SbAl7As8 (space group No. 25) by DFT (PBEsol) → heat of formation -0.28 eV atom⁻¹
Hf2FeCo (space group P4/mmm) by PBEsol+DMFT → largest local d moment surviving at long times in the paramagnet 0.369 Bohr magnetons, maximum equal-time d-shell moment 1.677 Bohr magnetons, quasiparticle mass renormalisation 1.566
K2TlBr3 (space group No. 71) by DFT (PBEsol) (remark: doubtful) → hole eff. mass (directional harmonic avg.) 0.839 m_0
BTe (space group P-3m1) by r2SCAN+D3(BJ) → E_onset (α = 10 μm⁻¹) 2.980 eV, reflectance R at λ = 589 nm 29.30 %, real part of the complex refractive index at 589 nm 3.361, k at 589 nm 0.000, real part of the complex refractive index at 193 nm 1.894, k at 193 nm 2.491
W2Ir3Zn (space group P4/mmm) by MACE-MPA-0 (machine-learned potential) (remark: without LO-TO splitting) → maximum zone-center phonon frequency (no LO-TO splitting) 204 cm-1
Cs2MoBr5I (space group No. 107) by AM05 → net magnetic moment μ 0.22 μB per atom
NbVS4 (space group No. 12) by rVV10 → net magnetic moment μ 0.27 μB per atom
MgLa2FeO6 (space group No. 148) by HSE06 hybrid DFT (remark: doubtful: it includes the strain energy of another functional's geometry) → heat of formation -2.81 eV atom⁻¹
rock-salt PuBi by MACE-MPA-0 (machine-learned potential) → v_L (polycrystal) 2.516 km s⁻¹, shear sound speed (polycrystalline) 1.342 km s⁻¹, θ_D from elastic constants 138.2 K
ordered W0.5Mo0.5O3 (space group No. 160), -1.5% biaxial strain in the (0001) plane by MS2 (remark: doubtful) → hole eff. mass (directional harmonic avg.) 1.655 m_0
Sr2CuPd3P4 (space group No. 115), +3% biaxial strain in the (001) plane, other dimensions held by DFT-LDA (remark: doubtful) → electronic DOS in a window of about ±0.2 eV centered on the Fermi energy 0.409 states/eV per atom
C10H4Br4N2 (space group Cc), at 4 GPa by r2SCAN-L → m_e* 2.44 m_0
K3Tl2Br5 (space group No. 139) by evGW@r2SCAN → computed E_gap 4.92 eV
ordered Cd0.75Zn0.25S0.75Se0.25 (space group No. 123) by MS2 → computed E_gap 0.00 eV
SnZnTe2 (space group No. 156) by PBEsol+D3 → heat of formation -0.08 eV atom⁻¹
YAgCuPb (space group No. 216) by rSCAN → electronic DOS in a window of about ±0.2 eV centered on the Fermi energy 0.327 states/eV per atom, mean magnitude of the group velocity on the Fermi surface 8.803 10⁵ m/s